ωB97M-V/SMD//B3LYP-D4 predicts that Si–O bond cleavage in SiF3-OSiH3 (a cluster model of SiO2) by aqueous NH2OH attacking through its O atom (plus 3 explicit H2O, etchant conc. 1 M, proceeding associatively) (remark: this method missed its lab check; the change with temperature is unreliable) has a free energy of activation ΔG_act (80 °C, max. rise from reactants or any prior minimum) of 39.9 kJ/mol and a base-10 logarithm of the per-bond Eyring rate in s⁻¹ at 80 °C and an etchant concentration of 1 mol L⁻¹ of 7.0.